Relaxed structures from a DFT study of Mn on B's site in BAs (F-43m)

They can include metastable forms and reference structures, such as a clean host or a free molecule. Learned potentials proposed many of the starting structures, and made any amorphous part.

A periodic cell (As108B107Mn, charge -1, net moment 5 μB), relaxed in HSE06:
216
Lattice="0 14.3535 0 -14.3535 0 0 0 0 14.3535" pbc="T T T"
B -9.567 0 0
B -4.787 0 0
Mn 0 0 0
B -11.911 2.443 0.017
B -7.177 2.394 0
B -9.545 4.808 0.003
B 0 4.786 0
B -11.96 7.177 0
B -7.177 7.177 0
B -2.394 7.177 0
B -4.809 9.545 0.003
B 0 9.567 0
B -2.443 11.91 0.017
B -7.177 11.96 0
As -8.372 1.197 1.197
As -3.587 1.194 1.194
As -10.728 3.625 1.194
As -5.983 3.592 1.196
As -1.194 3.587 1.194
As -13.156 5.981 1.197
As -8.362 5.991 1.197
As -3.592 5.983 1.196
As -10.762 8.371 1.196
As -5.991 8.362 1.197
As -1.197 8.372 1.197
As -3.625 10.728 1.194
As -13.16 10.766 1.194
As -8.371 10.762 1.196
As -10.766 13.159 1.194
As -5.982 13.156 1.197
As -13.008 1.345 1.345
As -1.345 13.008 1.345
B -11.911 0.017 2.443
B -7.177 0 2.394
B -14.337 2.443 2.443
B -9.561 2.397 2.397
B -4.785 2.39 2.39
B -11.957 4.792 2.397
B -7.176 4.787 2.394
B -2.39 4.784 2.39
B -9.567 7.178 2.394
B -4.787 7.175 2.394
B 0 7.177 2.394
B -11.964 9.569 2.39
B -7.178 9.567 2.394
B -2.397 9.561 2.397
B -0.017 11.91 2.443
B -9.569 11.964 2.39
B -4.792 11.956 2.397
B -2.443 14.337 2.443
As -10.728 1.194 3.625
As -5.983 1.196 3.592
As -1.194 1.194 3.587
As -13.16 3.625 3.625
As -8.369 3.591 3.592
As -3.586 3.586 3.586
As -10.762 5.985 3.592
As -5.98 5.979 3.59
As -1.196 5.983 3.592
As -13.157 8.371 3.592
As -8.374 8.374 3.59
As -3.591 8.369 3.592
As -1.194 10.728 3.625
As -10.768 10.767 3.586
As -5.985 10.762 3.592
As -13.16 13.159 3.587
As -8.371 13.157 3.592
As -3.625 13.16 3.625
B -9.545 0.003 4.809
B 0 0 4.787
B -11.957 2.397 4.793
B -7.176 2.394 4.787
B -2.39 2.39 4.785
B -14.351 4.808 4.809
B -9.568 4.786 4.786
B -4.783 4.783 4.783
B -11.96 7.178 4.787
B -7.177 7.177 4.785
B -2.394 7.175 4.787
B -0.003 9.545 4.809
B -9.57 9.57 4.783
B -4.786 9.568 4.786
B -11.964 11.964 4.785
B -7.178 11.959 4.787
B -2.397 11.956 4.792
B -4.809 14.351 4.809
As -13.156 1.197 5.982
As -8.362 1.197 5.991
As -3.592 1.196 5.983
As -10.762 3.591 5.985
As -5.98 3.589 5.98
As -1.196 3.592 5.983
As -13.157 5.991 5.991
As -8.372 5.981 5.981
As -3.59 5.979 5.98
As -10.764 8.374 5.98
As -5.981 8.372 5.981
As -1.197 8.362 5.991
As -13.157 10.762 5.983
As -8.374 10.764 5.98
As -3.591 10.762 5.985
As -10.762 13.157 5.983
As -5.991 13.157 5.991
As -1.197 13.156 5.982
B -11.96 0 7.177
B -7.177 0 7.177
B -2.394 0 7.177
B -9.567 2.394 7.178
B -4.787 2.394 7.176
B 0 2.394 7.177
B -11.96 4.787 7.178
B -7.177 4.785 7.177
B -2.394 4.787 7.176
B -9.569 7.177 7.177
B -4.785 7.177 7.177
B 0 7.177 7.177
B -11.96 9.567 7.176
B -7.177 9.569 7.177
B -2.394 9.567 7.178
B -9.567 11.959 7.176
B -4.787 11.959 7.178
B 0 11.96 7.177
As -10.762 1.196 8.371
As -5.991 1.197 8.362
As -1.197 1.197 8.372
As -13.157 3.592 8.371
As -8.374 3.589 8.374
As -3.591 3.591 8.369
As -10.764 5.979 8.374
As -5.981 5.981 8.372
As -1.197 5.991 8.362
As -13.157 8.362 8.362
As -8.372 8.372 8.372
As -3.59 8.374 8.374
As -10.762 10.762 8.369
As -5.98 10.764 8.374
As -1.196 10.762 8.371
As -13.156 13.156 8.372
As -8.362 13.157 8.362
As -3.592 13.157 8.371
B -4.809 0.003 9.545
B -0.003 4.808 9.545
B -14.351 9.545 9.545
B -9.545 14.351 9.545
B 0 0 9.567
B -11.964 2.39 9.569
B -7.178 2.394 9.567
B -2.397 2.397 9.561
B -9.57 4.783 9.57
B -4.786 4.785 9.568
B -11.96 7.175 9.567
B -7.177 7.177 9.569
B -2.394 7.178 9.567
B -9.568 9.568 9.568
B -4.783 9.57 9.57
B -11.957 11.956 9.561
B -7.176 11.959 9.567
B -2.39 11.964 9.569
As -3.625 1.194 10.728
As -1.194 3.625 10.728
As -13.16 10.728 10.728
As -10.728 13.16 10.728
As -13.16 1.194 10.767
As -8.371 1.196 10.762
As -10.768 3.586 10.768
As -5.985 3.591 10.762
As -13.157 5.983 10.762
As -8.374 5.979 10.764
As -3.591 5.985 10.762
As -10.762 8.369 10.762
As -5.98 8.374 10.764
As -1.196 8.371 10.762
As -8.369 10.762 10.762
As -3.586 10.767 10.768
As -5.983 13.157 10.762
As -1.194 13.159 10.766
B -2.443 0.017 11.911
B -0.017 2.443 11.911
B -14.337 11.91 11.911
B -11.911 14.337 11.911
B -7.177 0 11.96
B -9.569 2.39 11.964
B -4.792 2.397 11.957
B -11.964 4.784 11.964
B -7.178 4.787 11.96
B -2.397 4.792 11.957
B -9.567 7.175 11.96
B -4.787 7.178 11.96
B 0 7.177 11.96
B -11.957 9.561 11.957
B -7.176 9.567 11.96
B -2.39 9.569 11.964
B -9.561 11.956 11.957
B -4.785 11.964 11.964
As -1.345 1.345 13.008
As -13.008 13.008 13.008
As -10.766 1.194 13.16
As -5.982 1.197 13.157
As -13.16 3.587 13.16
As -8.371 3.592 13.157
As -3.625 3.625 13.16
As -10.762 5.983 13.157
As -5.991 5.991 13.157
As -1.197 5.981 13.157
As -13.156 8.372 13.157
As -8.362 8.362 13.157
As -3.592 8.371 13.157
As -10.728 10.728 13.16
As -5.983 10.762 13.157
As -1.194 10.766 13.16
As -8.372 13.156 13.157
As -3.587 13.159 13.16
B -2.443 2.443 14.337
B -11.911 11.91 14.337
B -4.809 4.808 14.351
B -9.545 9.545 14.351

A periodic cell (As108B107Mn, net moment 4 μB), relaxed in HSE06:
216
Lattice="0 14.3535 0 -14.3535 0 0 0 0 14.3535" pbc="T T T"
As -5.81 3.418 1.094
As -8.543 6.152 1.094
As -3.537 1.146 1.196
As -13.163 1.19 1.195
As -8.378 1.182 1.199
As -10.779 3.583 1.199
As -1.191 3.586 1.194
As -13.162 5.983 1.194
As -3.574 5.986 1.198
As -10.816 8.424 1.196
As -5.975 8.388 1.198
As -1.19 8.379 1.195
As -13.17 10.778 1.194
As -8.375 10.77 1.194
As -3.582 10.771 1.195
As -1.183 13.145 1.194
As -10.771 13.152 1.195
As -5.978 13.153 1.194
B -9.645 2.316 2.394
B -4.708 2.316 2.391
B 0 2.389 2.392
B -11.97 4.785 2.392
Mn -7.177 4.784 2.392
B -2.383 4.785 2.392
B 0 7.18 2.392
B -9.645 7.253 2.391
B -4.708 7.253 2.393
B -11.991 9.599 2.394
B -7.177 9.578 2.392
B -2.362 9.599 2.391
B -9.572 11.961 2.392
B -4.781 11.961 2.392
B 0 11.961 2.392
B -11.991 14.323 2.391
B -7.177 14.345 2.392
B -2.362 14.324 2.394
As -10.816 1.146 3.588
As -5.975 1.182 3.586
As -1.19 1.19 3.59
As -13.162 3.586 3.59
As -3.574 3.583 3.586
As -10.779 5.986 3.586
As -1.191 5.983 3.59
As -13.163 8.379 3.59
As -8.378 8.388 3.586
As -3.537 8.424 3.588
As -10.771 10.771 3.59
As -5.978 10.77 3.59
As -1.183 10.778 3.59
As -13.17 13.145 3.59
As -8.375 13.153 3.59
As -3.582 13.152 3.59
As -8.543 3.418 3.691
As -5.81 6.151 3.69
B -7.184 2.35 4.808
B -11.972 2.385 4.787
B -2.385 2.39 4.786
B -9.611 4.778 4.808
B -4.742 4.791 4.807
B 0 4.785 4.788
B -11.968 7.179 4.787
B -7.17 7.219 4.807
B -2.381 7.185 4.787
B -9.571 9.576 4.787
B -4.777 9.58 4.787
B 0 9.573 4.788
B -11.965 11.961 4.788
B -7.177 11.961 4.788
B -2.388 11.962 4.788
B -9.577 14.342 4.787
B -4.782 14.347 4.787
B 0 14.35 4.788
As -13.162 1.192 5.986
As -8.375 1.166 6.003
As -3.589 1.197 5.979
As -10.795 3.587 6.003
As -5.986 3.594 5.968
As -1.192 3.587 5.986
As -13.161 5.982 5.986
As -8.368 5.975 5.968
As -3.558 5.983 6.003
As -10.764 8.373 5.979
As -5.978 8.403 6.003
As -1.191 8.377 5.986
As -13.156 10.764 5.984
As -8.374 10.769 5.986
As -3.584 10.771 5.986
As -10.769 13.152 5.986
As -5.979 13.154 5.986
As -1.197 13.158 5.984
B -11.962 0 7.179
B -2.393 0.001 7.177
B -9.571 2.391 7.179
B -4.788 2.396 7.17
B 0 2.391 7.182
B -11.978 4.784 7.193
B -7.177 4.785 7.172
B -2.376 4.785 7.192
B -9.565 7.173 7.17
B -4.782 7.179 7.178
B 0.001 7.179 7.182
B -11.96 9.568 7.178
B -7.176 9.586 7.192
B -2.392 9.57 7.179
B -9.571 11.961 7.182
B -4.782 11.962 7.182
B 0 11.961 7.178
B -7.177 14.337 7.193
As -10.766 1.195 8.375
As -5.981 1.197 8.372
As -1.198 1.195 8.374
As -13.163 3.587 8.381
As -8.373 3.589 8.371
As -3.589 3.589 8.372
As -10.764 5.98 8.372
As -5.981 5.981 8.371
As -1.19 5.982 8.381
As -13.155 8.374 8.374
As -8.372 8.372 8.372
As -3.587 8.374 8.375
As -10.766 10.764 8.374
As -5.979 10.771 8.381
As -1.195 10.766 8.374
As -13.158 13.157 8.374
As -8.374 13.152 8.381
As -3.587 13.159 8.374
B -9.569 0.001 9.571
B -4.784 0.001 9.567
B 0 0 9.569
B -11.96 2.392 9.571
B -7.177 2.393 9.569
B -2.393 2.392 9.567
B -9.568 4.785 9.569
B -4.785 4.785 9.569
B 0 4.785 9.569
B -11.96 7.177 9.567
B -7.177 7.176 9.569
B -2.393 7.177 9.571
B -9.569 9.568 9.567
B -4.784 9.568 9.571
B 0 9.569 9.569
B -11.961 11.961 9.569
B -7.177 11.961 9.569
B -2.392 11.961 9.569
As -13.155 1.195 10.764
As -8.372 1.197 10.766
As -3.587 1.195 10.763
As -10.764 3.589 10.766
As -5.981 3.589 10.767
As -1.19 3.587 10.757
As -13.163 5.982 10.757
As -8.372 5.981 10.767
As -3.589 5.98 10.766
As -10.766 8.374 10.763
As -5.981 8.372 10.766
As -1.198 8.374 10.764
As -13.158 10.766 10.764
As -8.374 10.771 10.757
As -3.587 10.764 10.764
As -10.766 13.159 10.764
As -5.979 13.152 10.757
As -1.195 13.157 10.764
B -11.978 4.785 11.946
B -2.375 4.785 11.945
B -7.177 9.586 11.945
B -7.176 14.337 11.946
B -11.96 0.001 11.961
B -2.392 0 11.959
B -9.565 2.396 11.968
B -4.782 2.391 11.959
B 0.001 2.391 11.956
B -7.176 4.785 11.966
B -9.571 7.179 11.96
B -4.788 7.173 11.968
B 0 7.179 11.956
B -11.961 9.57 11.959
B -2.393 9.568 11.96
B -9.571 11.962 11.956
B -4.782 11.961 11.956
B 0 11.961 11.96
As -5.978 1.166 13.135
As -3.558 3.587 13.135
As -10.795 5.983 13.135
As -8.375 8.403 13.135
As -10.764 1.197 13.159
As -1.191 1.192 13.152
As -13.161 3.587 13.152
As -8.367 3.594 13.17
As -5.986 5.976 13.17
As -1.192 5.982 13.152
As -13.162 8.377 13.152
As -3.589 8.373 13.159
As -10.769 10.771 13.152
As -5.979 10.769 13.152
As -1.197 10.765 13.154
As -13.156 13.158 13.154
As -8.374 13.154 13.152
As -3.584 13.152 13.152
B -7.17 2.35 14.331
B -9.611 4.792 14.331
B -4.742 4.778 14.33
B -7.183 7.22 14.33
B 0 9.573 14.35
B -11.965 11.962 14.35
B -2.388 11.961 14.35
B 0 14.35 14.35
B -11.968 2.39 14.352
B -2.381 2.385 14.351
B 0 4.785 14.35
B -11.972 7.185 14.351
B -2.385 7.179 14.351
B -9.576 9.58 14.351
B -4.782 9.576 14.351
B -7.177 11.961 14.35
B -9.571 14.347 14.351
B -4.777 14.343 14.351

A periodic cell (As108B107Mn, charge +1, net moment 3 μB), relaxed in HSE06:
216
Lattice="0 14.3535 0 -14.3535 0 0 0 0 14.3535" pbc="T T T"
B -9.569 0 -0.001
B -11.961 2.392 -0.001
B -2.392 7.177 -0.001
B -4.784 9.57 -0.001
B -0.001 9.571 -0.001
B -11.963 11.962 -0.001
B -2.39 11.96 -0.001
B 0.001 14.352 0
As -5.849 3.457 1.006
As -8.504 6.112 1.005
As -13.158 1.195 1.196
As -8.367 1.193 1.194
As -3.57 1.178 1.189
As -10.768 3.594 1.194
As -1.194 3.588 1.195
As -13.159 5.981 1.195
As -3.585 5.975 1.194
As -10.783 8.392 1.189
As -5.986 8.377 1.194
As -1.195 8.374 1.196
As -13.162 10.77 1.194
As -8.373 10.767 1.195
As -3.587 10.766 1.196
As -10.766 13.156 1.196
As -5.98 13.156 1.195
As -1.192 13.153 1.194
B -9.587 2.374 2.389
B -4.766 2.374 2.396
B 0 2.391 2.392
B -11.964 4.785 2.392
Mn -7.177 4.785 2.392
B -2.389 4.785 2.392
B -9.587 7.195 2.396
B -4.766 7.195 2.389
B 0 7.178 2.392
B -11.971 9.579 2.395
B -7.177 9.572 2.392
B -2.382 9.579 2.39
B -9.57 11.961 2.392
B -4.783 11.961 2.392
B 0 11.961 2.392
B -11.971 14.343 2.39
B -2.382 14.343 2.395
B -7.177 14.351 2.392
As -10.784 1.177 3.596
As -5.986 1.193 3.59
As -1.195 1.195 3.589
As -13.159 3.588 3.589
As -3.585 3.594 3.59
As -10.768 5.975 3.59
As -1.194 5.981 3.589
As -13.158 8.374 3.589
As -8.367 8.377 3.59
As -3.569 8.392 3.595
As -10.766 10.766 3.589
As -5.98 10.767 3.589
As -1.192 10.77 3.59
As -13.162 13.153 3.59
As -8.373 13.155 3.589
As -3.587 13.156 3.589
As -8.504 3.457 3.779
As -5.849 6.112 3.779
B -4.784 0 4.786
B -7.171 2.343 4.85
B -11.966 2.393 4.789
B -2.392 2.392 4.786
B -9.617 4.79 4.85
B -4.736 4.779 4.85
B 0 4.785 4.786
B -11.961 7.177 4.786
B -7.182 7.226 4.85
B -2.387 7.176 4.789
B -9.569 9.57 4.786
B -4.785 9.574 4.789
B 0.001 9.571 4.785
B -11.963 11.96 4.785
B -7.177 11.961 4.786
B -2.39 11.962 4.785
B -9.568 14.348 4.789
B -0.001 14.352 4.785
As -13.161 1.192 5.983
As -8.377 1.159 6.025
As -3.588 1.197 5.981
As -10.802 3.584 6.025
As -5.977 3.585 6.008
As -1.193 3.588 5.983
As -13.16 5.981 5.983
As -8.377 5.985 6.008
As -3.551 5.985 6.025
As -10.765 8.373 5.981
As -5.976 8.41 6.025
As -1.192 8.377 5.983
As -13.157 10.765 5.981
As -8.373 10.768 5.983
As -3.584 10.769 5.983
As -10.769 13.154 5.983
As -5.98 13.155 5.983
As -1.196 13.157 5.981
B -2.391 -0.001 7.176
B -9.574 2.387 7.191
B -4.778 2.387 7.189
B -0.001 2.39 7.177
B -11.983 4.788 7.2
B -7.177 4.785 7.191
B -2.37 4.781 7.2
B -9.575 7.183 7.189
B -4.779 7.182 7.191
B 0.001 7.179 7.177
B -11.962 9.57 7.176
B -7.18 9.591 7.2
B -2.39 9.571 7.176
B -9.571 11.96 7.177
B -4.782 11.962 7.177
B 0 11.961 7.177
B -7.173 14.331 7.2
B -11.963 14.352 7.177
As -10.772 1.189 8.38
As -5.978 1.189 8.38
As -1.195 1.193 8.371
As -13.168 3.586 8.381
As -8.375 3.586 8.38
As -3.581 3.586 8.38
As -10.772 5.983 8.38
As -5.978 5.984 8.38
As -1.185 5.984 8.381
As -13.158 8.376 8.371
As -8.375 8.38 8.38
As -3.581 8.38 8.379
As -10.768 10.766 8.371
As -5.978 10.776 8.381
As -1.195 10.767 8.373
As -8.375 13.147 8.381
As -13.159 13.156 8.373
As -3.585 13.157 8.371
B 0 -0.001 9.569
B -11.967 2.389 9.569
B -7.177 2.388 9.569
B -2.386 2.389 9.569
B -9.574 4.785 9.569
B -4.78 4.785 9.569
B 0 4.785 9.569
B -11.967 7.18 9.569
B -7.177 7.182 9.569
B -2.386 7.18 9.568
B -9.572 9.575 9.569
B -4.781 9.575 9.568
B 0 9.57 9.569
B -11.962 11.961 9.569
B -7.177 11.961 9.569
B -2.391 11.961 9.569
B -9.572 14.348 9.569
B -4.781 14.348 9.569
As -13.158 1.193 10.767
As -8.375 1.189 10.758
As -3.581 1.19 10.758
As -10.772 3.586 10.758
As -5.978 3.586 10.757
As -1.185 3.586 10.757
As -13.168 5.984 10.757
As -8.375 5.984 10.757
As -3.581 5.983 10.758
As -10.772 8.38 10.758
As -5.978 8.381 10.758
As -1.195 8.376 10.767
As -13.159 10.767 10.764
As -8.375 10.776 10.756
As -3.585 10.766 10.767
As -5.978 13.147 10.757
As -10.768 13.157 10.767
As -1.195 13.156 10.764
B -9.575 2.387 11.948
B -4.779 2.388 11.947
B -11.983 4.781 11.938
B -7.177 4.785 11.947
B -2.37 4.789 11.938
B -9.574 7.182 11.947
B -4.778 7.183 11.948
B -7.173 9.592 11.938
B -7.18 14.331 11.938
B -11.962 -0.001 11.962
B 0.001 2.39 11.961
B -0.001 7.179 11.96
B -11.963 9.571 11.961
B -2.391 9.57 11.962
B -9.571 11.962 11.96
B -4.782 11.961 11.96
B 0 11.961 11.961
B -2.39 14.352 11.961
As -5.976 1.159 13.113
As -8.377 3.585 13.13
As -3.551 3.584 13.113
As -10.802 5.985 13.113
As -5.976 5.985 13.13
As -8.377 8.41 13.113
As -10.765 1.197 13.157
As -1.192 1.192 13.155
As -13.16 3.588 13.155
As -1.193 5.981 13.155
As -13.161 8.377 13.155
As -3.588 8.373 13.156
As -10.769 10.769 13.155
As -5.98 10.768 13.155
As -1.196 10.765 13.157
As -13.157 13.157 13.157
As -8.373 13.155 13.155
As -3.584 13.154 13.155
B -7.182 2.344 14.288
B -2.387 2.393 14.349
B -9.617 4.779 14.288
B -4.736 4.79 14.288
B -11.966 7.176 14.349
B -7.171 7.226 14.288
B -9.568 9.574 14.349
B -4.785 14.348 14.349
B 0 4.785 14.352
B -7.177 11.961 14.352

A periodic cell (As108B107Mn, charge +1, net moment 3 μB), relaxed in HSE06:
216
Lattice="0 14.3535 0 -14.3535 0 0 0 0 14.3535" pbc="T T T"
B -9.57 0 -0.001
B -9.574 9.574 0
B -4.783 9.569 -0.001
B -7.177 11.961 -0.001
B -4.78 14.348 0
As -5.789 3.457 1.065
As -8.564 6.112 1.065
As -13.164 1.189 1.193
As -8.375 1.193 1.202
As -3.543 1.159 1.191
As -10.792 3.585 1.192
As -1.188 3.586 1.193
As -13.165 5.984 1.193
As -3.561 5.985 1.192
As -10.81 8.411 1.191
As -5.979 8.376 1.202
As -1.189 8.38 1.193
As -13.166 10.776 1.193
As -8.374 10.767 1.195
As -3.586 10.768 1.195
As -1.187 13.147 1.193
As -10.768 13.155 1.195
As -5.979 13.155 1.195
B -9.634 2.344 2.386
B -4.718 2.343 2.397
B 0 2.388 2.392
B -11.976 4.785 2.392
Mn -7.177 4.785 2.39
B -2.378 4.785 2.392
B -9.635 7.226 2.397
B -4.72 7.225 2.386
B 0 7.182 2.392
B -11.985 9.592 2.396
B -7.177 9.572 2.392
B -2.369 9.591 2.388
B -9.571 11.961 2.392
B -4.783 11.961 2.392
B 0 11.961 2.392
B -11.984 14.332 2.388
B -2.368 14.331 2.396
B -7.177 14.351 2.392
As -10.809 1.159 3.592
As -5.978 1.193 3.582
As -1.189 1.189 3.59
As -13.165 3.586 3.591
As -3.561 3.584 3.592
As -10.792 5.985 3.592
As -1.188 5.983 3.591
As -13.165 8.38 3.59
As -8.375 8.376 3.582
As -3.544 8.41 3.592
As -10.768 10.768 3.589
As -5.98 10.767 3.589
As -1.188 10.776 3.591
As -13.166 13.147 3.591
As -8.374 13.155 3.589
As -3.586 13.155 3.589
As -8.563 3.458 3.719
As -5.79 6.111 3.72
B -4.783 0 4.785
B -11.975 2.388 4.789
B -7.173 2.374 4.802
B -2.379 2.386 4.79
B -9.634 4.79 4.833
B -4.719 4.779 4.833
B 0 4.785 4.789
B -11.974 7.183 4.79
B -7.18 7.195 4.802
B -2.378 7.182 4.789
B -9.57 9.57 4.785
B -4.78 9.574 4.784
B 0 9.575 4.788
B -11.962 11.961 4.786
B -7.177 11.961 4.785
B -2.392 11.962 4.786
B -9.574 14.348 4.783
B 0.001 14.348 4.788
As -13.164 1.189 5.987
As -8.38 1.178 5.999
As -3.587 1.196 5.98
As -10.81 3.584 6.017
As -5.978 3.594 5.984
As -1.189 3.586 5.988
As -13.164 5.983 5.988
As -8.375 5.975 5.984
As -3.544 5.985 6.017
As -10.766 8.373 5.98
As -5.973 8.391 5.999
As -1.189 8.38 5.987
As -13.156 10.766 5.983
As -8.373 10.766 5.981
As -3.586 10.769 5.984
As -10.768 13.154 5.984
As -5.98 13.156 5.981
As -1.198 13.157 5.983
B -2.393 -0.001 7.177
B -9.574 2.393 7.182
B -4.783 2.392 7.177
B 0.001 2.389 7.182
B -11.985 4.789 7.199
B -7.177 4.785 7.179
B -2.369 4.781 7.199
B -9.57 7.177 7.177
B -4.78 7.176 7.182
B 0 7.18 7.182
B -11.96 9.57 7.177
B -7.179 9.579 7.187
B -2.392 9.571 7.178
B -9.569 11.96 7.178
B -4.784 11.962 7.178
B 0 11.961 7.178
B -7.174 14.343 7.187
B -11.961 14.352 7.178
As -10.768 1.192 8.376
As -5.98 1.195 8.374
As -1.198 1.193 8.373
As -13.166 3.586 8.383
As -8.374 3.588 8.375
As -3.586 3.588 8.375
As -10.768 5.981 8.375
As -5.98 5.981 8.375
As -1.188 5.983 8.383
As -13.156 8.376 8.373
As -8.373 8.374 8.374
As -3.586 8.377 8.376
As -10.766 10.765 8.373
As -5.979 10.77 8.377
As -1.195 10.766 8.374
As -13.158 13.156 8.374
As -8.375 13.153 8.377
As -3.588 13.157 8.373
B 0 -0.001 9.569
B -11.962 2.39 9.569
B -7.177 2.391 9.569
B -2.391 2.39 9.568
B -9.571 4.785 9.569
B -4.783 4.785 9.569
B 0 4.785 9.569
B -11.962 7.179 9.568
B -7.177 7.178 9.569
B -2.392 7.179 9.57
B -9.569 9.571 9.568
B -4.784 9.571 9.57
B 0 9.57 9.569
B -11.961 11.961 9.569
B -7.177 11.961 9.569
B -2.392 11.961 9.569
B -9.569 14.352 9.57
B -4.784 14.352 9.568
As -13.156 1.193 10.764
As -8.373 1.195 10.764
As -3.586 1.192 10.761
As -10.768 3.588 10.762
As -5.979 3.588 10.763
As -1.187 3.586 10.754
As -13.166 5.983 10.754
As -8.374 5.981 10.763
As -3.586 5.981 10.762
As -10.768 8.377 10.761
As -5.98 8.374 10.764
As -1.198 8.376 10.764
As -13.158 10.767 10.763
As -8.375 10.77 10.76
As -3.588 10.765 10.765
As -10.766 13.157 10.765
As -5.978 13.153 10.76
As -1.195 13.156 10.763
B -11.985 4.781 11.939
B -2.369 4.788 11.939
B -11.96 -0.001 11.96
B -9.57 2.392 11.961
B -4.78 2.393 11.956
B 0 2.389 11.955
B -7.177 4.785 11.958
B -9.574 7.176 11.956
B -4.783 7.177 11.961
B 0 7.18 11.955
B -11.961 9.571 11.959
B -7.174 9.579 11.951
B -2.393 9.57 11.96
B -9.569 11.962 11.959
B -4.784 11.96 11.959
B 0 11.961 11.96
B -7.179 14.343 11.951
B -2.392 14.352 11.959
As -5.973 1.178 13.138
As -13.164 3.586 13.15
As -3.544 3.584 13.12
As -10.81 5.985 13.12
As -1.189 5.983 13.15
As -8.38 8.392 13.138
As -10.766 1.197 13.157
As -1.189 1.189 13.15
As -8.375 3.594 13.154
As -5.979 5.975 13.154
As -13.164 8.38 13.15
As -3.588 8.373 13.157
As -10.768 10.769 13.153
As -5.98 10.766 13.156
As -1.198 10.766 13.154
As -13.156 13.157 13.154
As -8.373 13.156 13.156
As -3.586 13.153 13.153
B -11.974 2.386 14.347
B -7.18 2.374 14.335
B -2.378 2.387 14.348
B -9.634 4.779 14.304
B -4.719 4.79 14.304
B 0 4.785 14.348
B -11.975 7.182 14.348
B -7.174 7.195 14.335
B -2.379 7.183 14.347
B 0 9.575 14.35
B 0 14.348 14.35
B -11.962 11.962 14.351
B -2.392 11.96 14.351
